First-principles data

Compound	System	Theory	Remark	La dopant formation energy with hexagonal La2O3 as source and monoclinic HfO2 as sink [eV per La]	Doping-induced change in the vacuum-level step (face with the higher undoped vacuum level minus face with the lower) [eV]
m-Hf0.5Zr0.5O2 (001) slab in vacuum (P21/c, 6 cation layers)	Hf/Zr alternating planes, 2×1 cell, bare surfaces, 2 La_Hf and 1 V_O per 53 Å² cell, dopants in the surface cation layer of the face whose vacuum level was lower before doping	r²SCAN on r²SCAN+rVV10 geometries	not checked against measurements; includes a lasting rearrangement of the host	-0.788	1.66